Simulation summary

We ran r2SCAN+U on triclinic Cs₃NiO₂(O₂)₂ (No. 2) and found that its volume is 22.6 Å³ per atom. When triclinic Li₂CoW₂O₈ (No. 2) is calculated with r2SCAN+U, the calculated band gap is 3.29 eV. As measured, it has an optical gap of 2.69 eV (powder, UV-visible spectroscopy).